Simulation summary

r2SCAN+U predicts that CuMg2TeO6 in P1 has a number of 2p electrons per oxygen atom in filled states of 5.2 and an oxygen 2p band centre (filled states only, valence band top at zero) of -2.51 eV. DFT-r2SCAN gives YMg4Rh5 in P4/mmm a number of 4d electrons per yttrium atom in filled states of 2.1, an yttrium 4d band centre (filled states only, Fermi level at zero) of -2.44 eV, a number of 4d electrons per rhodium atom in filled states of 8.7 and a rhodium 4d band centre (filled states only, Fermi level at zero) of -1.87 eV. r2SCAN+U gives Ca8Fe5W3O24 in P-1, No. 2 a number of 3d electrons per iron atom in filled states of 5.7, an iron 3d band centre (filled states only, Fermi level at zero) of -6.67 eV, a number of 5d electrons per tungsten atom in filled states of 3.0, a tungsten 5d band centre (filled states only, Fermi level at zero) of -6.67 eV, a number of 2p electrons per oxygen atom in filled states of 5.1 and an oxygen 2p band centre (filled states only, Fermi level at zero) of -4.47 eV. r2SCAN+U predicts that CdNp4O12 in C2/m, No. 12 has a number of 2p electrons per oxygen atom in filled states of 4.5 and an oxygen 2p band centre (filled states only, valence band top at zero) of -2.82 eV.